DFT results

When MoPd4 [I4/m, No. 87] is calculated with DFT-r2SCAN, the a-axis lattice constant is 6.215 Å, the lattice constant c is 3.849 Å, the crystallographic density D_x is 11.65 g cm⁻³, the average nearest-neighbor distance is 2.721 Å, the shortest center-to-vertex distance in the Pd coordination polyhedron is 2.719 Å and the longest Pd bond length in the first coordination shell is 2.852 Å.
When Zr2PdLi3Al2 [P3m1, No. 156] is calculated with r2SCAN+rVV10, the electronic DOS in a window of about ±0.2 eV centered on the Fermi energy is 0.570 states/eV per atom.
When MoPt2Cd [P4/mmm, No. 123] is calculated with PBEsol+DMFT, the largest lasting magnetic moment of any d shell in the paramagnetic regime is 0.066 μB, the largest instantaneous d-shell moment m_inst is 1.785 μB and the m*/m_band is 1.080.
We ran DFT-r2SCAN on YNi2B2 [Fddd, No. 70] (+2% uniaxial strain parallel to [001]) and found that its mean atomic volume is 12.3 A^3/atom.
We ran DFT-HSE06 on Rb2TlAs [Amm2, No. 38] and found that its calculated band-gap energy is 0.67 eV.
When Ba2Al2O5 [P4/mmm, No. 123] is calculated with MACE-MPA-0 (machine-learned potential) (remark: without LO-TO splitting), the maximum zone-center phonon frequency (no LO-TO splitting) is 759 1/cm.
We ran DFT-PBEsol on W6InSn [Pm-3] and found that its mean atomic volume is 16.5 A^3/atom.
We ran DFT-PBEsol on BaCaSnBiO6 [F-43m] (at 3 GPa) and found that its electronic DOS in a window of about ±0.2 eV centered on the Fermi energy is 0.106 states/eV per atom.
When SiO2 [P6322] (-1% uniaxial strain along [1-100]) is calculated with SCAN (remark: doubtful), the hole conductivity effective mass (directional harmonic mean) is 1.671 m_e.
When ordered Mg0.2Zn0.8Se0.8Te0.2 [R3m, No. 160] is calculated with rMS-RPBEl (remark: doubtful: it includes the strain energy of another functional's geometry), the ΔH_f is -0.64 eV/atom.
We ran mBEEF on CoNi6Ga [P4/mmm] (remark: doubtful: it includes the strain energy of another functional's geometry) and found that its ΔH_f is -0.18 eV/atom.
We ran DFT-HSE06 on Rb2ZrBr6 [Fm-3m] and found that its calculated band-gap energy is 3.92 eV.